Calculated properties

HSE06 run on (112̄0) potassium chromite surface (P6₃/mmc, hexagonal), 6.1 Å slab (remark: not the ground state) finished: CBM depth below vacuum = 0.85 eV
PET-MAD-S 1.6+D3(BJ) (machine-learned potential) run on Rb₂TeAt₆ (I4/m, tetragonal) (remark: without LO-TO splitting) finished: highest phonon wavenumber at q = 0 (without LO–TO splitting) = 136 1/cm
PBEsol+SOC run on (100) RuCeSiH surface (P4/nmm, tetragonal), 8.3 Å slab finished: magnetization M = 0.06 Bohr magnetons per atom
LDA run on Sc₆YN₇ (Immm, orthorhombic) (remark: doubtful: it includes the strain energy of another functional's geometry) finished: heat of formation = -2.33 eV per atom
HISS run on CoNiGe (Pmc21), (110) surface, 10.0 Å film (remark: doubtful: it includes the strain energy of another functional's geometry) finished: surface energy per unit area = -0.83 J/m2
r2SCAN run on ScFe4Si2 (P42/mnm), (001) surface, 7.4 Å film (remark: doubtful) finished: WF = 4.64 eV
LDA run on La3RuIn (R3c), Pb substituting for In, 1 in 6 finished: density of states N(E) averaged over approximately EF ± 0.4 eV = 0.849 states/eV per atom
LDA run on titanium disulphide (C2/m, monoclinic), 2D form, 3-layer finished: density of states N(E) averaged over approximately EF ± 0.2 eV = 0.169 states/eV per atom